Q: What does r2SCAN on HSE06 geometries give for Ru on Ti's site in rutile TiO2 (P42/mnm) (charge +3, spin 1/2, about Cs symmetry, nucleus: Ti with 6 O at 1.84 to 2.11 Å, 3.09 Å from the atom with the most spin, mean of 2 alike) (remark: not checked against measurements)?
A: The ⁴⁷Ti quadrupolar coupling constant is 14.7 MHz.

Task: estimate the r2SCAN+rVV10 on rev-vdW-DF2 geometries result for an ordered monolayer of the sulfonic acid C4H10O3S (R-SO3H → RSO3* + H*, R = butyl, H* on a surface anion) on pristine GaN(10-10) (coverage 3.04 molecules nm⁻², 1 per surface cell) (remark: this kind of calculation missed its lab check; such changes were mostly too negative).
Answer: work function shift relative to the uncoated surface, from the vacuum potential step in the absence of band bending -0.17 eV

Q: What does DD-PBE0 on HSE06 geometries give for Si_Hf-C_O in m-hafnium dioxide (q = -1, S = 1/2, 4-fold coordinated O site with a mean Hf–O distance of 2.20 Å, approximate C1 symmetry) (remark: this charge is never the stable one)?
A: The summed spin population Σρ(C) is 0.71 electrons, the summed spin population Σρ(Hf) is 0.10 electrons, the summed spin population Σρ(O) is 0.18 electrons and the summed spin population Σρ(Si) is 0.00 electrons.

Q: What does BEEF-vdW on rescaled rev-vdW-DF2 geometries give for a layer of F adatoms on Cu(100) (5.1 F atoms per nm²) (remark: the same calculation in rev-vdW-DF2 missed its lab check on pure metals)?
A: The layer adsorption energy per F atom, referenced to HF(g) minus ½ H2(g), exothermic negative is -0.33 eV.

Q: What does harmonic transition-state theory on optB88-vdW//rev-vdW-DF2 give for CH3CNC(CH2)CH2(a) → CH2C(CH2)NCCH2(a) + H(a) on CoSi2(110)-Co/Si (remark: the same calculation in rev-vdW-DF2 missed its lab check on barriers; the surface itself rearranges)?
A: The log10(k_f/s⁻¹) at 200 °C is 6.2, the log10(k_f/s⁻¹) at 300 °C is 7.3 and the log10(k_f/s⁻¹) at 400 °C is 8.1.

Task: estimate the r²SCAN result for an O atom (bonded to 1 Ga and 3 Zn; to 1 Ga and 2 Zn without the defect; 3.61 Å from the defect) at an O vacancy (charge +2; the missing O was bonded to 3 Zn; nearest metals Zn at 1.8 Å, Zn at 1.9 Å, Ga at 3.0 Å, Ga at 3.1 Å and Ga at 3.2 Å) in amorphous Ga-Zn oxide (Ga:Zn = 1:2) (remark: not checked against measurements; a learned potential made the glass; includes a lasting rearrangement of the glass; without the cell's charged background, about 0.2 eV higher per unit of positive charge; with the core hole its sign may differ).
Answer: initial-state O 1s core-level shift (CLS) from the mean O binding energy in the defect-free film -0.37 eV and defect-induced initial-state shift in the O 1s binding energy of the same atom 0.30 eV

Task: estimate the r²SCAN result for defect complex of an oxygen vacancy and an added nitrogen atom near the a-HfO2/a-SiO2 heterointerface (depth in a-SiO2 = 0.8 Å, relative to interface 1) (remark: one site in one model; not checked against measurements).
Answer: binding energy E_b referenced to an isolated N atom, positive for a bound state, with the defect charge unchanged at 0 5.23 eV, N binding energy with E_F at midgap of a-HfO2 (free-atom reference, positive = bound) 6.41 eV and energy gain on capture of a free N atom (positive if bound), Fermi level at the a-HfO2 conduction band minimum 8.63 eV

Q: What does RPBE//rev-vdW-DF2 give for MoO2F2* → MoOF2* + O* on Mo(110) already carrying 10.7 × 10¹⁴ Si adatoms/cm² (surface cell area 1.12 nm²) (remark: the barrier may be too high, as the path starts above the reactants' lowest state; the clean surface was searched harder than the layer)?
A: The transition-state destabilisation relative to the clean surface, both energies referenced to the gas (positive = less stable) is 2.31 eV.

Q: What does r²SCAN give for a Ga atom (bonded to 4 O; to 5 O without the defect; 1.84 Å from the defect) at an O vacancy (charge 0; the missing O was bonded to 3 In and 1 Ga; nearest metals In at 1.5 Å, Ga at 1.8 Å, In at 2.3 Å, In at 2.4 Å and Zn at 3.0 Å) in amorphous indium gallium zinc oxide with an atomic ratio of In:Ga:Zn = 3:1:2 (remark: such values missed their lab check; a learned potential made the glass; it may ionize in a larger cell; the sign means little, as η is near 1)?
A: The C_Q (e²qQ/h) of ⁷¹Ga is -13.3 MHz and the quadrupolar asymmetry is 0.91.

Q: What does PBEsol on HSE06 geometries give for La on Zr's site next to Ta on Zr's site in monoclinic ZrO2 (P21/c) (charge -1, spin 1/2, about C1 symmetry)?
A: The summed spin population Σρ(La) is 0.00 electrons, the summed spin population Σρ(O) is 0.29 electrons, the summed spin population Σρ(Ta) is 0.47 electrons and the summed spin population Σρ(Zr) is 0.24 electrons.

Task: estimate the rev-vdW-DF2 result for Sc(cyclo[CCHCHCHCH]) adsorbed on Al/Sc-terminated Al3Sc(111) precovered with 6.9 Sc per nm² (surface cell area 1.16 nm²).
Answer: closest Sc(ads)–Al(surf) contact 2.77 angstrom, nearest-neighbour distance from adsorbate Sc to surface Sc 3.20 angstrom, closest C(ads)–Sc(surf) contact 2.30 angstrom, d_max(Sc-C) within the adsorbate 2.61 angstrom and maximum C-C bond length within the adsorbate 1.46 angstrom

Q: What does r2SCAN+rVV10 give for the reaction Ga(CH3)3(g) → Ga(CH3)2* + CH3* (dissociative adsorption; Ga(CH3)2 goes to the N atom and CH3 to the Ga atom) at two bonded surface atoms (bare Ga and bare N) on adsorbate-free GaN(10-10) with one Sc incorporated in the top layer at the closest like site not bonded to the reaction center (1.32 nm² surface cell)?
A: The Ga-N bond length of the newly formed bond in the product is 1.90 angstrom and the C-Ga bond length of the newly formed bond in the product is 2.00 angstrom.